Computed values

Q: What does r2SCAN meta-GGA give for LaBiCu2O2Te2 (P4mm) (in the unit cell of LaYCu2O2Te2)?
A: The lowest optical phonon frequency at Γ (imaginary shown as negative) is 32.81 cm⁻¹.

Task: estimate the HSE06 hybrid DFT result for the rubidium lithium cadmium oxide RbLiCd3O4 (Cm).
Answer: lowest optical phonon frequency at Γ (imaginary shown as negative) 58.77 cm⁻¹

Task: estimate the r2SCAN meta-GGA result for Cd2Hg2ZnS5 (R3m).
Answer: lowest optical phonon frequency at Γ (imaginary shown as negative) 18.99 cm⁻¹

Q: What does DFT-LDA give for 1T-platinum disulphide (applied [1-100]–[0001] shear of +2.25%) (remark: doubtful: it relaxed to a cell whose proportions differ from the given one's by over 8%)?
A: The lowest optical phonon frequency at Γ (imaginary shown as negative) is 295.7 cm⁻¹.

Task: estimate the rVV10 result for ordered Hf3Te0.5Se1.5 (Amm2) ((001) biaxial strain, ε = +1%).
Answer: lowest optical phonon frequency at Γ (imaginary shown as negative) 63.46 cm⁻¹

Q: What does DFT (PBEsol) give for the cesium copper fluoride Cs3CuF6 (P-1) (at a pressure of 4 GPa)?
A: The lowest optical phonon frequency at Γ (imaginary shown as negative) is 46.63 cm⁻¹.

Task: estimate the PET-MAD-S 1.6 (machine-learned potential) result for NbSiAs (P4/nmm) (in the unit cell of NbSiSb).
Answer: lowest optical phonon frequency at Γ (imaginary shown as negative) 105.3 cm⁻¹

Task: estimate the HSE06 hybrid DFT result for Na2PtSe2 (Cmc21) (+1.2% uniaxial strain along [010]).
Answer: lowest optical phonon frequency at Γ (imaginary shown as negative) 19.16 cm⁻¹

Task: estimate the PET-MAD-S 1.6 (machine-learned potential) result for CdCuTeF (P4/nmm).
Answer: lowest optical phonon frequency at Γ (imaginary shown as negative) 27.74 cm⁻¹

Q: What does DFT (PBEsol) give for AgSbSn (I4mm)?
A: The lowest optical phonon frequency at Γ (imaginary shown as negative) is 19.21 cm⁻¹.

Task: estimate the r2SCAN meta-GGA result for ordered Sn0.125Si0.875 (Pmm2) (at a pressure of 1.5 GPa).
Answer: lowest optical phonon frequency at Γ (imaginary shown as negative) 85.38 cm⁻¹, isotropic average of the lattice thermal conductivity tensor at room temperature 45.77 W m-1 K-1 and average κ_L at room temperature (isotopically pure) 49.66 W m-1 K-1

Task: estimate the DFT (PBEsol) result for Sc3C (R-3c).
Answer: lowest optical phonon frequency at Γ (imaginary shown as negative) 138.7 cm⁻¹